Calculated properties

When Zn at the Σ3 symmetric tilt GB (coherent twin, plane (112), axis [1-10]) in bcc Mo (1.37 solute atoms/nm²) is calculated with RPBE (remark: the same calculation in r2SCAN missed its lab check), the most negative segregation energy among the sites, from the most stable site in bulk Mo (negative = attractive) is -0.16 eV.